First-principles data

interstitial O in a-InGaZnO4 cooled at a rate of 3 K ps⁻¹, charge 0, as a peroxide ion, with O bonded to In at 2.19 Å, In at 2.22 Å, Zn at 2.26 Å, and O bonded to Ga at 2.10 Å, Zn at 2.11 Å by r2SCAN (remark: a learned potential made the glass) → distance between the two bonded oxygen atoms 1.492 Å, harmonic wavenumber of the highest localised defect vibration (host immobilised) 823 cm-1, average Bader charge of those O atoms -0.72 e